DFT results

Calculations on a neutral lutetium vacancy in CsCl-type IrLu (32 atoms/cell) with DFT (r2SCAN) yield an average outward displacement of the defect's nearest neighbors of 0.037 Å and a maximum change in position of a host atom of 0.113 Å.

Calculations on a neutral strontium vacancy in rhombohedral Cu₄SrAs₂ (R3̄m) (28 atoms/cell) with DFT (r2SCAN) yield an average outward displacement of the defect's nearest neighbors of -0.019 Å and a maximum change in position of a host atom of 0.113 Å.